First-principles data

WAl₅ [#15], substitutional tantalum on the tungsten site (Ta_W), 1/6 substitution by AM05 (remark: doubtful: it includes the strain energy of another functional's geometry) => substitution energy -0.4 eV